DFT results

Q: What does DD-PBE0 on HSE06 geometries give for C$_\text{O}$–Sn$_\text{Hf}$ in monoclinic hafnia (charge -1, spin 1/2, on the O site with 4 Hf at a mean 2.20 Å, about C1 symmetry, nucleus: Hf with 6 O at 2.06 to 2.27 Å and 1 C at 2.28 Å, 2.28 Å from the atom with the most spin) (remark: this charge is never the stable one; the isotropic part lacks core polarization)?
A: The Hf-177 isotropic HFCC is -12.7 MHz and the ¹⁷⁷Hf dipolar HFC A$_{dip}$ (A∥ = A$_{iso}$ + 2A_dip) is -0.60 MHz.